Within rev-vdW-DF2, CO* on Mo(111) (supercell area of 1.2 nm²) (remark: the surface itself rearranges; at best metastable in rev-vdW-DF2; lies above a mixture of thinner and denser layers in rev-vdW-DF2) is found to have a mean adsorption energy per adsorbate at 18.3 per nm² (negative values mean binding) of -1.04 eV. CH2CHCHCH2* on Ru(10-11) (supercell area of 0.93 nm²) was studied in rev-vdW-DF2, where its mean adsorption energy per adsorbate at 1.1 per nm² (negative values mean binding) equals -2.75 eV, its mean adsorption energy per adsorbate at 2.2 per nm² (negative values mean binding) equals -2.65 eV, its mean adsorption energy per adsorbate at 3.2 per nm² (negative values mean binding) equals -2.46 eV and its mean adsorption energy per adsorbate at 4.3 per nm² (negative values mean binding) equals -1.81 eV.